Computed values

| Compound | Functional | Remark | E_hcp − E_fcc [eV] |
|---|---|---|---|
| isolated Ag adatom on Ru(0001) under 1.5% biaxial tensile strain | r²SCAN+rVV10 | the program warned about an electronic state | -0.009 |
| individual Cu adatom on top of the second pseudomorphic Cu layer on Pt(111) | GGA-PBEsol | the added element's arrangement is assumed | -0.171 |